the aqueous cleavage of the Si-Si bond of Si(SiH3)F2-SiH3 (a cluster model of silicon) by F⁻, 2 further explicit waters, etchant at 1 mol/L, an alternative to the lowest path found, associative path
functional: ωB97M-V/SMD//B3LYP-D4
remark: this method missed its lab check; rough, as a constrained structure stands in for a saddle
activation free energy at 25 °C (largest rise from the reactants or any earlier minimum): 60.8 kJ mol⁻¹

HF attack on an AlF$_{2}$(H$_{2}$O)-OAl(OH)$_{2}$(H$_{2}$O) cluster representing Al$_{2}$O$_{3}$ with Al–O bond rupture in aqueous medium, 3 further explicit waters, etchant at 1 mol/L, a path on which the metal first binds the new group
functional: LC-ωPBE-D3(BJ)/SMD//B3LYP-D4
remark: this method missed its lab check; the metal has fewer neighbors than in many solids, so may react far more easily than its film; the metal may hold too few waters; ωB97M-V's barriers on metals are below measured ones; forms with a further bridge, which can be much lower, were left out
activation free energy at 25 °C (largest rise from the reactants or any earlier minimum): 38.0 kJ mol⁻¹
lg(k/s⁻¹) per bond from Eyring theory at 25 °C and c(etchant) = 1 mol/L: 6.1